First-principles data

- PbS(110)/BaI2(101): r2SCAN+rVV10 with HSE06 band edges VBM of the film relative to the substrate 1.74 eV, CBM of the film relative to the substrate -1.71 eV
- Bi2MgO6(110)/GaAs(110): r2SCAN+rVV10 with HSE06 band edges VBM of the film relative to the substrate -1.47 eV, CBM of the film relative to the substrate -1.70 eV
- Cu3VSe4(110)/hexagonal MoS2(0001): r2SCAN+rVV10 with HSE06 band edges VBM of the film relative to the substrate 0.796 eV, CBM of the film relative to the substrate 1.05 eV
- orthorhombic BiVO4(010)/trigonal La2O3(01-11): r2SCAN+rVV10 with HSE06 band edges VBM of the film relative to the substrate -0.652 eV, CBM of the film relative to the substrate -2.38 eV
- LaOS(110)/SrO(100): r2SCAN+rVV10 with HSE06 band edges VBM of the film relative to the substrate 1.48 eV, CBM of the film relative to the substrate -0.784 eV
- I4/mmm Cs2HgO2(001) on Pnma GaO2H(100): r2SCAN+rVV10 with HSE06 band edges VBM of the film relative to the substrate 4.32 eV, CBM of the film relative to the substrate 2.20 eV
- MnO2(101)/RuP2(010), lattice match 2: r2SCAN+rVV10 with HSE06 band edges VBM of the film relative to the substrate -0.267 eV, CBM of the film relative to the substrate 0.462 eV
- F-43m CdTe(110) on Fm-3m SrF2(110): r2SCAN+rVV10 with HSE06 band edges VBM of the film relative to the substrate 4.15 eV, CBM of the film relative to the substrate -3.63 eV
- AlSb(110)/tetragonal HfO2(100): r2SCAN+rVV10 with HSE06 band edges VBM of the film relative to the substrate 4.56 eV, CBM of the film relative to the substrate -0.188 eV
- ZnO(0001)A/Ho2O2Se(0001): r2SCAN+rVV10 with HSE06 band edges (remark: 4f levels left out) VBM of the film relative to the substrate -1.37 eV, CBM of the film relative to the substrate -1.81 eV
- Sb2S3(100)/cubic GaN(110): r2SCAN+rVV10 with HSE06 band edges VBM of the film relative to the substrate 0.592 eV, CBM of the film relative to the substrate -0.627 eV
- ZrSe3(001)/Lu2WO6(001): r2SCAN+rVV10 with HSE06 band edges VBM of the film relative to the substrate 1.50 eV, CBM of the film relative to the substrate -2.30 eV
- Ca3WO6(010)/Si(110), lattice match 2: r2SCAN+rVV10 with HSE06 band edges VBM of the film relative to the substrate -3.10 eV, CBM of the film relative to the substrate 0.404 eV
- Im-3 IrAs3(100) on Pm-3m BaSnO3(100): r2SCAN+rVV10 with HSE06 band edges VBM of the film relative to the substrate 3.16 eV, CBM of the film relative to the substrate 1.31 eV
- LiI(100)/BaGeO3(001): r2SCAN+rVV10 with HSE06 band edges VBM of the film relative to the substrate 1.65 eV, CBM of the film relative to the substrate 1.11 eV
- NaYS2(10-14)/SrTiO3(100): r2SCAN+rVV10 with HSE06 band edges VBM of the film relative to the substrate 1.67 eV, CBM of the film relative to the substrate 1.52 eV